Compound; Space group; System; Method; Remark; Largest local magnetic moment (spin contribution) [Bohr magnetons]
trigonal CoZnO2; P3m1; +1.5% (0001) biaxial strain, out-of-plane dimension fixed; LDA+U; not the ground state; 2.732